Simulation summary

Within HSE06, triclinic VPO₄F (space group P1̄) is found to have a theoretical minimum direct band gap of 2.84 eV.
Within HSE06, triclinic C₈H₈BrNO₄S (space group P1̄) is found to have a theoretical minimum direct band gap of 4.81 eV and a theoretical Eg (with SOC) of 4.67 eV.
Sr6N2Po3 (space group I4/mmm) was studied in HSE06, where its theoretical minimum direct band gap equals 1.28 eV, its theoretical Eg (with SOC) equals 1.09 eV and its theoretical minimum direct band gap with spin-orbit coupling equals 1.09 eV.
CsLuNiSe3 (space group P21/m) was studied in r²SCAN+rVV10, where its theoretical minimum direct band gap equals 0.28 eV.
Within r²SCAN+rVV10, RbPbAs (space group P63mc) is found to have a theoretical minimum direct band gap of 0.75 eV and a theoretical Eg (with SOC) of 0.35 eV.
Within HSE06, orthorhombic NiNaRbAs₂ (space group Cmcm) is found to have a theoretical minimum direct band gap of 1.51 eV and a theoretical Eg (with SOC) of 1.42 eV.
Ca2MnTaO6 (space group P-1) was studied in HSE06, where its theoretical minimum direct band gap equals 3.09 eV and its theoretical Eg (with SOC) equals 3.09 eV.
Within HSE06, Na2Zn2(C2O4)3·2H2O (space group P21/c) is found to have a theoretical minimum direct band gap of 5.29 eV and a theoretical Eg (with SOC) of 5.29 eV.